Simulation summary

Q: What does DFT-r2SCAN give for Ru4Ga3Ge (Pmmm)?
A: The magnetic moment is 0.00 μB per atom.

Task: estimate the r2SCAN+rVV10 result for monoclinic CrTa2Re2O15 (C2).
Answer: magnetic moment 0.00 μB per atom

Q: What does DFT-r2SCAN give for Ti4Nb4Re4Hg3 (I4/mmm)?
A: The magnetic moment is 0.00 μB per atom.

Q: What does DFT-r2SCAN give for orthorhombic Ti3GeSi2 (Cmcm)?
A: The magnetic moment is 0.00 μB per atom.